{"compound": "diamond (carbon)", "system": "complex formed by a substitutional B dopant and interstitial C", "method": "HSE06", "transition level ε(+1/0) measured from the VBM [eV]": 1.20, "transition level ε(+1/0) measured down from the CBM [eV]": 4.11, "transition level ε(0/−1) measured from the VBM [eV]": 2.39, "transition level ε(0/−1) measured down from the CBM [eV]": 2.92, "transition level ε(−1/−2) measured from the VBM [eV]": 5.08, "transition level ε(−1/−2) measured down from the CBM [eV]": 0.23}